DFT results

With HSE06+D3(BJ), we obtain for Hf₂TiTe₆ (P3̄m1) a formation energy per atom of -0.9 eV atom⁻¹.

Calculations on LiFeF4 (I-4) with DFT (PBEsol) yield a formation energy per atom of -2.3 eV atom⁻¹.

With DFT (PBEsol), we obtain for GaSb (R3̄m) a formation energy per atom of 0.0 eV atom⁻¹. Measurements on GaSb (F-43m) find a formation enthalpy of -43.9 kJ/mol, or -0.227 eV/atom (298 K).

With DFT-LDA, we obtain for AuCuF₆ (R3̄) (remark: doubtful: it includes the strain energy of another functional's geometry) a formation energy per atom of -1.3 eV atom⁻¹.